Simulation summary

Mg4NbPd5 (space group No. 123), neutral vacancy on the Pd sublattice (V(Pd)) (site 2 of 3), 40-atom simulation cell
functional: rMS-RPBEl
N(E) within ~0.4 eV of E_F: 0.420 states/eV per atom

ordered HfSSe0.75Te0.25 (space group No. 156), As substituting for S (As(S)) (site 1 of 4), 1 of 12 replaced
functional: r2SCAN+D3(BJ)
N(E) within ~0.4 eV of E_F: 0.165 states/eV per atom

Pd3AuP8 (space group No. 148), neutral interstitial O (O(i)), 24-atom supercell, elemental reference states
functional: r2SCAN+D3(BJ)
defect formation energy: -0.21 eV

TlCuTiSe3 (space group No. 11)
functional: DFT (r2SCAN)
median of the optical transition energies: 2.790 eV

CuAuSn (space group F-43m), (110) surface, 10.7 Å film
functional: hybrid DFT (HSE06)
remark: doubtful
N(E) within ~0.2 eV of E_F: 0.331 states/eV per atom

LiMgLa2Rh2Si4 (space group No. 21)
functional: MACE-MPA-0 (machine-learned potential)
polycrystalline shear wave velocity: 2.905 km s⁻¹
elastic Debye temperature θ_D: 364.7 K

PdNb2S3Se3 (space group Cm), sheet, 1 layer
functional: rev-vdW-DF2
remark: doubtful
vacuum work function: 5.41 eV

Pd2AgSe4 (space group No. 227), neutral vacancy on the Se sublattice (V(Se)), 56-atom supercell, elemental reference states
functional: hybrid DFT (HSE06)
remark: doubtful: it includes the strain energy of another functional's geometry
defect formation energy: 0.51 eV

Sr2SbBr (space group R-3m), (11-20) surface, 11.9 Å film
functional: hybrid DFT (HSE06)
mean nearest-neighbor separation: 3.186 angstrom
film thickness measured between the outermost atomic centers: 10.02 angstrom
minimum atomic pair distance r_min: 3.139 angstrom

Ti3Mo4RuN8 (space group Cm), neutral N vacancy (site 6 of 8), 32-atom cell
functional: r2SCAN+D3(BJ)+SOC
N(E) within ~0.4 eV of E_F: 0.334 states/eV per atom

lead hafnate (space group No. 11), (0 1 0) slab, thickness t = 10.3 Å
functional: LAK
remark: doubtful: it includes the strain energy of another functional's geometry
specific surface energy: 0.79 J m⁻²

Fe2NiZnN (space group No. 123)
functional: SevenNet-0 (machine-learned potential)
elastic stiffness coefficient c44: 23.83 GPa
ν_VRH: 0.405

GdRu4Sn6 (space group No. 121), (0 0 1) slab, thickness t = 9.8 Å
functional: DFT (r2SCAN)
calculated bandgap: 0.00 eV

MgPb4S4Se (space group No. 44), (1 0 0) slab, thickness t = 4.1 Å
functional: hybrid DFT (HSE06)
electron affinity: 2.70 eV

RuRh5Pd2 (space group I4/mmm), neutral Pd vacancy, 32-atom cell, from the pure elements
functional: r2SCAN+D3(BJ)+SOC
remark: doubtful: it includes the strain energy of another functional's geometry
defect formation energy: 1.94 eV

Ga2Mg3Bi3 (space group No. 69)
functional: DFT (r2SCAN)
enthalpy of formation: 0.03 eV/atom

ScZrN2 (space group No. 123), (1 1 0) slab, thickness t = 6.8 Å
functional: r2SCAN+SOC
calculated bandgap: 0.00 eV

ordered In0.5Ga0.5P (space group No. 8), (0 1 0) slab, thickness t = 10.0 Å
functional: hybrid DFT (HSE06)
calculated E_g (direct): 2.041 eV
experiment: bulk In0.5Ga0.5P (alloy, F-43m): band gap 1.9 eV (298 K, direct, random alloy (disordered Ga/In))

Li2Ba2ZrS5 (space group No. 12)
functional: rVV10
remark: doubtful: it includes the strain energy of another functional's geometry
enthalpy of formation: -1.92 eV/atom

Hf2NiC (space group No. 63), (0 0 1) slab, thickness t = 5.1 Å
functional: BLYP
vacuum work function: 2.98 eV

PdAu6Cu (space group No. 123), neutral vacancy on the Au sublattice (V(Au)) (next to 8 Au and 4 Cu), 32-atom simulation cell
functional: DFT (r2SCAN)
mean radial displacement of the defect's first coordination shell (positive outward): -0.065 angstrom
maximum host-atom displacement Δr_max: 0.102 angstrom

BaAuSn (space group No. 187), (11-20) slab, thickness t = 12.2 Å
functional: SG4
N(E) within ~0.2 eV of E_F: 0.611 states/eV per atom

Hf6AgSb2, (10-10) thin film, thickness ≈ 13 Å, indices referred to the ordered cell, Ti substituted for the outermost Hf
functional: DFT (r2SCAN)
magnetic moment: 0.26 μB/atom

HfOsP (space group No. 157)
functional: N12-SX
N(E) within ~0.4 eV of E_F: 0.342 states/eV per atom